First-principles data

Compound & Space group & Functional & Calculated minimum direct band gap [eV] \\
\hline
Cd₃SSe₂ & P3m1, No. 156 & HSE12 & 1.916 \\